Within DFT (r2SCAN), an O atom (bonded to 1 In, 1 Ga and 1 Zn; 3.20 Å from the defect) at interstitial H (charge -1; as H on metal; nearest metals Zn at 1.7 Å, In at 2.1 Å, Zn at 2.9 Å, In at 2.9 Å and Ga at 3.3 Å) in a-InGaZnO4 at a low density of 4.75 g/cm³ (remark: such values missed their lab check; a learned potential made the glass; usually not the lowest form at this charge) is found to have a C_Q(¹⁷O) of 4.84 MHz and an EFG asymmetry parameter η of 0.62.